{"formula": "thermal ALD of ZrSi2 on Si-terminated ZrSi2(021) (axes c < a < b) from Zr(N(CH3)2)3Cp, then Si2Cl6, then H2", "case": "doses: 10 Pa for 2 s then 100 Pa for 10 s then 100 Pa for 10 s, with 5 s purges", "xc": "a mean-field microkinetic model on rev-vdW-DF2 (worse than guessing on published processes)", "remark": "this model missed its lab check; the model has no sink for the precursor's carbon, so any that stays limits growth; no growth of ZrSi2, with solid ZrN favoured; that may be false, as this functional puts deposition too far uphill; not yet steady", "net areal density of Si atoms added per cycle at 200 °C [atoms/nm²]": 0.0068, "net areal density of Zr atoms added per cycle at 200 °C [atoms/nm²]": 0.00}
{"formula": "pristine (0001) surface of hexagonal La2O3", "case": "ordered monolayer of the amine C12H27N (R-NH2 → RNH2*, R = dodecyl)", "xc": "r²SCAN+rVV10 on rev-vdW-DF2 geometries", "remark": "not checked against measurements; a small difference, which magnifies errors", "grafting energy per additional molecule between grafting densities of 2.99 and 3.74 nm⁻² (negative = favourable) [eV]": -1.9, "grafting energy per additional molecule between grafting densities of 3.74 and 4.99 nm⁻² (negative = favourable) [eV]": -0.4}
{"formula": "monoclinic HfO2", "sg": "P21/c", "case": "Ba on Hf's site next to Ta on Hf's site, charge -2, spin 1/2, about C1 symmetry, nucleus: Hf with 7 O at 2.04 to 2.24 Å, 4.02 Å from the atom with the most spin", "xc": "PBEsol on HSE06 geometries", "Voronoi spin population of the atom [electrons]": 0.008}
{"formula": "MoO2Cl2* → MoO2Cl* + Cl* over Si-terminated Mo3Si(110) in the presence of 3.7 N(CH3)2 per nm²", "case": "1.35 nm² cell", "xc": "RPBE//rev-vdW-DF2", "remark": "the layer rearranges into a higher form than its reference, and a lower one may exist; the search may have missed a lower arrangement of the layer; the reactant is unbound in this method, so this means little", "E_a from the adsorbed reactant [eV]": 0.60}
{"formula": "the reaction CCCHCC* → CCHCC* + C* on Al/Cu-terminated θ-CuAl2(101)", "xc": "harmonic transition-state theory on RPBE//rev-vdW-DF2", "remark": "the surface itself rearranges; the saddle has no imaginary mode on a rigid slab; the barrier may be too low, as DFT didn't follow the whole path", "log₁₀(k_−1/s⁻¹), reverse step, per site with θ = 1 for each reacting adsorbate, T = 300 °C": 7.1}
{"formula": "In-Ga-O in the amorphous phase (In:Ga at. ratio 2:1)", "case": "O atom (bonded to 3 In; 3.23 Å from the defect) at interstitial H (charge +1; as a hydroxyl; nearest metals In at 2.5 Å, In at 2.6 Å, In at 2.8 Å, Ga at 2.8 Å and In at 3.1 Å)", "xc": "HSE06 on r²SCAN geometries", "remark": "such values missed their lab check; a learned potential made the glass", "¹⁷O NMR quadrupolar coupling parameter C_Q [MHz]": 5.77}
{"formula": "otherwise bare Ge(001)-(2×1)", "case": "reaction B(C2H5)2* → BC2H5* + H* + C2H4(g) (β-hydride elimination; the group's β H atom goes to a surface Ge atom that is three or more bonds from its site) at the two atoms of one dimer (Ge-B(C2H5)2 and Ge-H), 2.56 nm² cell", "xc": "RPBE//r²SCAN+rVV10", "remark": "not checked against measurements; a spin crossing wasn't calculated; the saddle covers only part of the step", "E_a,overall incl. desorption (largest energy increase from any state to a later one) [eV]": 2.09}
{"formula": "rutile TiO2 with 1 Ti replaced by Sb and 1 O by N in a supercell of 16 formula units", "case": "lowest arrangement found, stress-free, space group Cm, the ideal rutile cell's axes a ≤ b", "xc": "DFT (PBEsol)", "remark": "not checked against measurements", "a-axis lattice constant [angstrom]": 4.604, "lattice constant b [angstrom]": 4.604, "c lattice parameter [angstrom]": 2.960, "formula unit volume V_fu [Å³]": 31.38, "max. cell-angle deviation from 90° [deg]": 0.2}
{"formula": "Cu(111) (clean surface)", "case": "surface Cu atom (bonded to 9 Cu, and to C of the adsorbate; 0.1 Å above the adsorbate-free surface's top heavy atom; one of 6 alike) beside the adsorbed product of the step Co(C5H5)(CO)* → Co(C5H5)* + CO* (earlier: CoCp(CO)2 dissociates at its bond to CO), coverage 1.14 per nm²", "xc": "RPBE ΔSCF on r²SCAN+rVV10 geometries", "remark": "its lab check passed, but had no case like this; may be in another magnetic state; the product may have lower forms", "Cu 2p3/2 BE (vs. E_F, one-point calibration to experiment) [eV]": 933.02, "Cu 2p3/2 CLS relative to the substrate component [eV]": 0.20}
{"formula": "heavily boron-doped In2O3 (Ia-3) with 6.25% indium-site substitution (1.9×10²¹ cm⁻³)", "case": "periodic array of neutral dopants, site beside 6 O, at the undoped r2SCAN lattice, site symmetry 1, no spin-orbit coupling", "xc": "TASK on r²SCAN geometries", "remark": "not checked against measurements; another form is close in energy, and other methods may prefer it", "number of free charge carriers in the host bands per impurity atom": 0.00}
{"formula": "Mo at the (11-21)[1-100] symmetric tilt grain boundary in hcp Ru", "case": "substituting for Ru, 2.39 solute atoms per nm²", "xc": "r²SCAN + Landauer transport", "remark": "this method missed its lab check on pure metals' clean boundaries; may not be converged", "added area-specific resistance vs. the undoped boundary [fΩ m²]": 0.045, "RA product [fΩ m²]": 0.441, "⟨R⟩, average electron reflection probability [%]": 40.9, "areal Landauer conductance [×10¹⁵ S/m²]": 0.9272}
{"formula": "niobium carbide", "sg": "Fm-3m, #225", "case": "vacancy-assisted Mn migration, on Nb's site, paired with a vacancy of Nb", "xc": "RPBE on r²SCAN geometries", "remark": "not checked against measurements; the ideal crystal is unstable in this method", "vacancy–solute binding energy, positive for attraction [eV]": 0.15}
{"formula": "amorphous InGaZnO_x (In/Ga/Zn molar ratio 4/1/1)", "case": "O atom (bonded to 1 In and 3 Zn; 3.92 Å from the defect) at interstitial H (charge +1; as a hydroxyl; nearest metals In at 2.7 Å, Zn at 2.7 Å, Zn at 2.8 Å, In at 2.8 Å and In at 2.9 Å)", "xc": "LAK on r²SCAN geometries", "remark": "such values missed their lab check; a learned potential made the glass", "¹⁷O NMR quadrupolar coupling parameter C_Q [MHz]": 3.32}
{"formula": "the reaction Si2Cl6* → 2 SiCl3* on Si-terminated CoSi2(111) precovered with 1.3 iPr-amd per nm²", "case": "1.49 nm² cell, iPr-amd: N,N'-diisopropylacetamidinate", "xc": "rev-vdW-DF2", "remark": "this method missed its lab check on clean surfaces' barriers; only an estimate, as no saddle converged", "E_a from the adsorbed reactant [eV]": 1.97, "energy of the activated complex relative to the reactant in the gas phase [eV]": 1.45}
{"formula": "adsorption structure of PH3 on bare, non-hydroxylated m-WO3(001)", "case": "coverage 0.92 per nm², intact", "xc": "r²SCAN+rVV10", "length of the shortest adsorbate-to-surface P-W bond [angstrom]": 2.83, "largest change in phosphorus-hydrogen bond length on adsorption [angstrom]": -0.014}
{"formula": "OH/H-terminated Si0.5Ge0.5(100) (OH on Si and H on Ge in each dimer, alternating sides of the row)", "case": "etch step (*GeH)(*Si)2Si(OH) + HBr(g) → (*GeH)(*Si)2SiBr + H2O(g) (HBr replacing OH), at the Si that starts bonded to O at 1.66, Si at 2.35, Si at 2.36 and Ge at 2.47 Å, whose 1.66 Å bond breaks, 1.22 nm² cell", "xc": "transition-state theory on RPBE//r²SCAN+rVV10", "remark": "r2SCAN+rVV10 missed its lab check on barriers; one random arrangement of the alloy", "log10(r/s⁻¹) for barrier crossing per vacant site from the gas at 1 Torr and 25 °C": -11.3, "log10(r/s⁻¹) for barrier crossing per vacant site from the gas at 1 Torr and 250 °C": -5.4, "log10(r/s⁻¹) for barrier crossing per vacant site from the gas at 1 Torr and 600 °C": -2.3}